Calculated properties

Within a mean-field microkinetic model on rev-vdW-DF2 (worse than guessing on published processes), thermal atomic layer deposition of Co on Co(0001) using bis(ethylcyclopentadienyl)cobalt followed by H2O (doses: 10 Pa for 2 s then 100 Pa for 10 s, with 5 s purges) (remark: this model missed its lab check; may miss an oxide, with no Hubbard U; the model has no sink for the precursor's carbon, so any that stays limits growth; saturation is unsure, as dense layers rebuild the surface; no growth of Co, with solid C favoured; that may be false, as this functional puts deposition too far uphill) is found to have a net per-cycle Co growth at 100 °C of 0.00 atoms/nm² and a net per-cycle Co growth at 200 °C of 0.033 atoms/nm².
Within a mean-field microkinetic model on optB88-vdW//rev-vdW-DF2 (worse than guessing on published processes), thermal ALD of CoSi2 on Si-terminated CoSi2(111) from Co2(CO)8, then SiH3N(CH3)2 (doses: 10 Pa for 2 s then 100 Pa for 10 s, with 5 s purges) (remark: this model missed its lab check; growth from the precursor alone may be false; the model has no sink for the precursor's carbon, so any that stays limits growth; saturation is unsure, as dense layers rebuild the surface; no growth of CoSi2, with solid C favoured; that may be false, as this functional puts deposition too far uphill) is found to have a net per-cycle Co growth at 200 °C of 0.0073 atoms/nm² and a net per-cycle Si growth at 200 °C of 0.015 atoms/nm².
the Co(iPr-DAD)2/purge/SiCl4/purge/H2/purge cycle for thermal ALD of CoSi on Co/Si-terminated CoSi(100) (doses: 10 Pa for 2 s then 100 Pa for 10 s then 100 Pa for 10 s, with 5 s purges, iPr-dad: 1,4-diisopropyl-1,4-diazabutadiene) was studied in a mean-field microkinetic model on optB88-vdW//rev-vdW-DF2 (worse than guessing on published processes) (remark: this model missed its lab check; the model has no sink for the precursor's carbon, so any that stays limits growth; self-limited growth), where its net per-cycle Co growth at 300 °C equals 1.4 atoms/nm² and its net per-cycle Si growth at 300 °C equals 1.3 atoms/nm².